First-principles data

RuCo2NiAl4 in P4/mmm, -1.2% biaxial strain in the (100) plane by SevenNet-0 (machine-learned potential) -> volume 12.2 Å³ per atom